Calculated properties

* dried amorphous SiO2, with strained, exposed Si and 1.4 free OH per nm², S atom (bonded to 2 H, and to Si of the surface) of intact adsorbed H2S, coverage 0.69 per nm²: r2SCAN on r2SCAN+rVV10 geometries (remark: one small patch, and a learned potential made the glass; the surface is metastable, as it has a lower form) Bader charge of S (ground state) -0.03 e, Bader charge of S (with the core hole, counting its charge) -0.06 e, adsorbate's gain of Bader electrons with the core hole (which overstates the charge transfer) 0.18